DFT results

orthorhombic Y3Ni4Ga4 intermetallic (Immm, orthorhombic) by r2SCAN → average Bader volume per Y atom 15.6 Å³, average Bader volume per Ni atom 18.3 Å³, average Bader volume per Ga atom 18.2 Å³